{"formula": "Al(N(CH3)2)I(ads) → Al(N(CH3)2)(ads) + I(ads) on D0₂₃ ZrAl3(110) (Al-terminated)", "xc": "rev-vdW-DF2", "length of the breaking Al-I bond in the transition state [Å]": 3.52, "absolute value of the transition-state imaginary frequency, frozen slab [cm^-1]": 43, "q_Bader(ads) at the TS [e]": -1.10, "zero-point energy correction to the forward activation energy [eV]": -0.02}